First-principles data

crystal  system  method  remark  result
InGaZnO4 in a low-density amorphous state at 5.24 g/cm³  O atom (bonded to 3 In; 3.89 Å from the defect) at interstitial H (charge -1; as a hydroxyl; nearest metals In at 2.6 Å, In at 2.6 Å, Ga at 2.7 Å, Ga at 2.8 Å and In at 2.8 Å)  DFT-r2SCAN  such values missed their lab check; a learned potential made the glass; metals trap two of the electrons, and in HSE06 such forms are almost never as stable as charge +1  nuclear quadrupole coupling constant C_Q of ¹⁷O 4.97 MHz; EFG tensor asymmetry 0.21
amorphous indium gallium zinc oxide with an atomic ratio of In:Ga:Zn = 1:3:2  O atom (bonded to 2 Ga and 1 Zn; 2.69 Å from the defect) at an O vacancy holding one H (charge -1; as H on metal; the missing O was bonded to 1 In and 3 Ga; nearest metals Ga at 1.8 Å, Ga at 2.2 Å, In at 2.2 Å, Ga at 2.4 Å and Ga at 3.0 Å)  HSE06 on r²SCAN geometries  such values missed their lab check; a learned potential made the glass; metals trap two of the electrons, and in HSE06 such forms are almost never as stable as charge +1; includes a lasting rearrangement of the glass  nuclear quadrupole coupling constant C_Q of ¹⁷O 4.71 MHz